DFT results

- GaAl2MoTe6 (P2/c): r2SCAN+rVV10 ΔE_f -0.26 eV per atom
- tetragonal Pd2Hg3 (I4/mmm, tetragonal): r2SCAN+rVV10 ΔE_f -0.17 eV per atom
- Cr3Ni3Pd (C2/m): r²SCAN ΔE_f -0.01 eV per atom
- monoclinic La3Ag3Al2 (Cm, monoclinic): r²SCAN ΔE_f -0.39 eV per atom
- tetragonal MgTa2Mn (P4/nmm, tetragonal): r²SCAN ΔE_f -0.03 eV per atom
- ZrSnSiO6 (C2/m): r2SCAN+rVV10 ΔE_f -2.93 eV per atom
- Rb2K2ZrPo4 (P212121): r2SCAN+rVV10 ΔE_f -1.03 eV per atom
- tetragonal InSn2Sb (I-42d, tetragonal): r2SCAN+rVV10 ΔE_f 0.01 eV per atom